DFT results

| Compound | Symmetry | System | Method | Result |
|---|---|---|---|---|
| Zr2ZnC | No. 63 | - | PET-OMAD-S (machine-learned potential) | ΔEf -0.66 eV per atom |
| AgIn12Bi6(0001) slab | No. 148 | slab thickness = 9.2 Å | DFT-HSE06 | work function 3.87 eV |